DFT-PBEsol run on ZnCu2PdY4, (11-20) film, around 7 Å thick, {110} surface in the parent cubic setting, substitutional Au on the outermost Cu sites finished: mean nearest-neighbor separation = 2.906 Å, thickness t measured between outermost atomic centres = 5.037 Å, substituent–host nearest-neighbor distance in the film = 2.857 Å
DFT-r2SCAN run on AlV2N(11-20) [P63/mmc, #194], 4.3 Å thick finished: mean nearest-neighbor separation = 2.087 Å, film thickness (nucleus to nucleus) = 2.962 Å, min. internuclear distance = 1.854 Å
DFT-PBEsol run on NdTe, (001) film, about 10 Å thick, with Y for the outermost Nd finished: mean nearest-neighbor separation = 3.021 Å, thickness t measured between outermost atomic centres = 6.600 Å, substituent–host nearest-neighbor distance in the film = 2.863 Å
DFT-HSE06 run on zirconium orthogermanate (ZrGeO4) [I41/amd, #141], (110) surface, 9.5 Å thick finished: mean nearest-neighbor separation = 1.811 Å, film thickness (nucleus to nucleus) = 9.033 Å, min. internuclear distance = 1.729 Å
r²SCAN+D3(BJ) run on Sb2S3 [P21/m], sheet, 2 layers finished: mean nearest-neighbor separation = 2.516 Å, thickness t measured between outermost atomic centres = 8.553 Å, mean interlayer distance = 5.529 Å
DFT-HSE06 run on NaLiZnO2 [C2/m], (100) surface, 21.1 Å film finished: mean nearest-neighbor separation = 1.981 Å, film thickness (nucleus to nucleus) = 19.61 Å, min. internuclear distance = 1.895 Å
DFT-r2SCAN run on NbMo2 [I4/mmm], (001) surface, 9.5 Å film finished: mean nearest-neighbor separation = 2.670 Å, film thickness (nucleus to nucleus) = 7.658 Å, min. internuclear distance = 2.654 Å
DFT-PBEsol run on magnesium dicarbide (MgC2), (110) film, ca. 14 Å thick, outermost carbon exchanged for germanium finished: mean nearest-neighbor separation = 1.625 Å, thickness t measured between outermost atomic centres = 13.88 Å, substituent–host nearest-neighbor distance in the film = 1.786 Å
DFT-PBEsol run on Bi2LaSb2(001) [Cmcm, #63], 9.5 Å thick finished: mean nearest-neighbor separation = 3.027 Å, film thickness (nucleus to nucleus) = 9.106 Å, min. internuclear distance = 2.940 Å
DFT-r2SCAN run on D019 SnTi3(10-10), 10.1 Å thick finished: mean nearest-neighbor separation = 2.842 Å, film thickness (nucleus to nucleus) = 8.652 Å, min. internuclear distance = 2.791 Å
DFT-r2SCAN run on Mo3W2Ta3(010) [Immm, #71], 4.5 Å thick finished: mean nearest-neighbor separation = 2.628 Å, film thickness (nucleus to nucleus) = 2.345 Å, min. internuclear distance = 2.498 Å
DFT-r2SCAN run on Y3Ca(10-11) [P63/mmc, #194], 8.5 Å thick finished: mean nearest-neighbor separation = 3.486 Å, film thickness (nucleus to nucleus) = 7.356 Å, min. internuclear distance = 3.432 Å
DFT-PBEsol run on Zr5NO2, (110) film, about 10 Å thick (on the ordered crystal's own axes), with S for the outermost O finished: mean nearest-neighbor separation = 2.188 Å, thickness t measured between outermost atomic centres = 9.757 Å, substituent–host nearest-neighbor distance in the film = 2.425 Å
DFT-r2SCAN run on W5As4(110) [I4/m, #87], 13.6 Å thick finished: mean nearest-neighbor separation = 2.529 Å, film thickness (nucleus to nucleus) = 11.67 Å, min. internuclear distance = 2.491 Å
DFT-r2SCAN run on AuNiY(001) [P21/c, #14], 10.3 Å thick finished: mean nearest-neighbor separation = 2.562 Å, film thickness (nucleus to nucleus) = 9.452 Å, min. internuclear distance = 2.280 Å
DFT-HSE06 run on beta-CrRbCl3(100) [C2/m, #12], 12.0 Å thick (remark: not the ground state) finished: mean nearest-neighbor separation = 2.579 Å, film thickness (nucleus to nucleus) = 10.23 Å, min. internuclear distance = 2.372 Å
DFT-PBEsol run on Pd8Te, (110) film, ca. 12 Å thick, outermost palladium exchanged for copper finished: mean nearest-neighbor separation = 2.601 Å, thickness t measured between outermost atomic centres = 9.465 Å, substituent–host nearest-neighbor distance in the film = 2.527 Å
DFT-r2SCAN run on TiNb3Hf2C6(100) [C2/m, #12], 9.5 Å thick finished: mean nearest-neighbor separation = 2.161 Å, film thickness (nucleus to nucleus) = 7.853 Å, min. internuclear distance = 2.093 Å
DFT-PBEsol run on Cu2Pt, (001) film, ca. 11 Å thick, outermost copper exchanged for nickel finished: mean nearest-neighbor separation = 2.554 Å, thickness t measured between outermost atomic centres = 9.155 Å, substituent–host nearest-neighbor distance in the film = 2.521 Å
DFT-r2SCAN run on ZnAu4(10-11) [R-3m, #166], 5.0 Å thick finished: mean nearest-neighbor separation = 2.637 Å, film thickness (nucleus to nucleus) = 3.658 Å, min. internuclear distance = 2.545 Å
DFT-r2SCAN run on CuIn5 [I4/mcm], (100) surface, 7.0 Å film finished: mean nearest-neighbor separation = 2.823 Å, film thickness (nucleus to nucleus) = 5.360 Å, min. internuclear distance = 2.752 Å
DFT-r2SCAN run on Ag2PtY(100) [I4/mmm, #139], 8.0 Å thick finished: mean nearest-neighbor separation = 2.811 Å, film thickness (nucleus to nucleus) = 6.225 Å, min. internuclear distance = 2.766 Å
DFT-r2SCAN run on ordered CdS0.75Se0.25(010) [C2/m, #12], 7.7 Å thick finished: mean nearest-neighbor separation = 2.572 Å, film thickness (nucleus to nucleus) = 6.342 Å, min. internuclear distance = 2.549 Å
DFT-HSE06 run on CaC4O4 [I41/amd], (110) surface, 4.9 Å film finished: mean nearest-neighbor separation = 1.345 Å, film thickness (nucleus to nucleus) = 4.262 Å, min. internuclear distance = 1.209 Å
HSE06+D3 run on 16H polytype of cadmium diiodide [P63mc, #186], sheet, number of layers: 3 finished: mean nearest-neighbor separation = 3.002 Å, thickness t measured between outermost atomic centres = 17.51 Å, mean interlayer distance = 7.048 Å
DFT-r2SCAN run on Ga2BP3(010) [Cm, #8], 10.9 Å thick finished: mean nearest-neighbor separation = 2.106 Å, film thickness (nucleus to nucleus) = 9.759 Å, min. internuclear distance = 1.958 Å
DFT-r2SCAN run on NbZnGa [P4/nmm], (100) surface, 9.2 Å film finished: mean nearest-neighbor separation = 2.564 Å, film thickness (nucleus to nucleus) = 7.912 Å, min. internuclear distance = 2.493 Å
DFT-HSE06 run on BaAg2SiSe2Te2 [C2], (100) surface, 14.7 Å film finished: mean nearest-neighbor separation = 2.578 Å, film thickness (nucleus to nucleus) = 14.75 Å, min. internuclear distance = 2.264 Å
DFT-PBEsol run on MgBaAsF, (100) film, slab thickness of about 11 Å, indexed in the ordered cell, As atoms nearest the surface replaced with P finished: mean nearest-neighbor separation = 2.549 Å, thickness t measured between outermost atomic centres = 8.581 Å, substituent–host nearest-neighbor distance in the film = 2.459 Å
DFT-HSE06 run on SnAg2CaS4(100) [I-42m, #121], 12.2 Å thick finished: mean nearest-neighbor separation = 2.445 Å, film thickness (nucleus to nucleus) = 11.97 Å, min. internuclear distance = 2.371 Å
rVV10 run on Zr2HfS3Te3 [P1, #1], sheet, thickness 1 layer finished: mean nearest-neighbor separation = 2.660 Å, thickness t measured between outermost atomic centres = 3.934 Å, lattice constant a = 3.801 Å, b lattice parameter = 10.17 Å
DFT-HSE06 run on magnesium telluride (MgTe) [P42/mnm, #136], (100) surface, 3.9 Å thick finished: mean nearest-neighbor separation = 2.724 Å, film thickness (nucleus to nucleus) = 1.446 Å, min. internuclear distance = 2.724 Å